DFT results

Formula & Space group & Case & Method & Remark & Result & observed \\
\hline
Ag1 Cu2 Pd3 Sn2 & Pm, monoclinic & - & DFT (r2SCAN) & - & average DOS within approximately ±0.2 eV of the Fermi level 0.344 states/eV per atom & - \\
S4 V1 W1 & P-6m2, hexagonal & - & rev-vdW-DF2 & - & average DOS within approximately ±0.2 eV of the Fermi level 0.335 states/eV per atom; spin polarization near the Fermi level -36.94 %; largest local magnetic moment (spin contribution) 0.672 μB & - \\
LaB6 & Pm-3m & - & DFT-PBE & - & average DOS within approximately ±0.2 eV of the Fermi level 0.136 states/eV per atom; G_VRH 131.9 GPa; Hill-averaged Young's modulus 316.2 GPa; elastic stiffness c11 475.3 GPa; elastic stiffness c12 24.20 GPa; elastic stiffness c44 90.71 GPa & Young's modulus = 400 GPa, C11 = 474 GPa (single crystal, 200 K, ultrasonic), C12 = 18 GPa (single crystal, 200 K, ultrasonic), C44 = 90.1 GPa (single crystal, 300 K, sound velocity) \\
Ba2 Ca1 Ir1 O6 & Fm-3m, cubic & - & DFT (r2SCAN) & not the ground state; doubtful & average DOS within approximately ±0.2 eV of the Fermi level 0.916 states/eV per atom & - \\
L10 PdZn & P4/mmm & - & PBE+SOC & - & average DOS within approximately ±0.2 eV of the Fermi level 0.209 states/eV per atom; mean carrier speed at the Fermi energy 11.44 10⁵ m/s & - \\
Ag3 Au2 In3 & Pmm2, orthorhombic & under an applied pressure of 4 GPa & WC & - & average DOS within approximately ±0.2 eV of the Fermi level 0.248 states/eV per atom & - \\
Ca3TiCAs2 & P-6m2 & - & DFT-PBEsol & not the ground state & average DOS within approximately ±0.2 eV of the Fermi level 0.577 states/eV per atom; spin polarization near the Fermi level 13.71 %; largest local magnetic moment (spin contribution) 0.909 μB & - \\
eta-Cu2In & P63/mmc, hexagonal & in the unit cell of Ni2In & DFT-PBEsol & - & average DOS within approximately ±0.2 eV of the Fermi level 0.178 states/eV per atom & - \\